DFT results

We ran DFT (PBEsol) on CuGa3As2Te2 (P-4m2) (-0.5% biaxial strain in the (110) plane) and found that its lowest optical phonon frequency at Γ (imaginary shown as negative) is 47.23 cm⁻¹. We ran vdW-DF-cx on B2 CoAl (Pm-3m, cubic) (+2.4% shear strain between [110] and [001]) and found that its lowest optical phonon frequency at Γ (imaginary shown as negative) is 321.7 cm⁻¹. When LaPd2 (Fd-3m) is calculated with optPBE-vdW, the lowest optical phonon frequency at Γ (imaginary shown as negative) is 36.83 cm⁻¹. When Ba4AsSe2F (P2/m, monoclinic) is calculated with DFT (PBEsol), the lowest optical phonon frequency at Γ (imaginary shown as negative) is -81.71 cm⁻¹.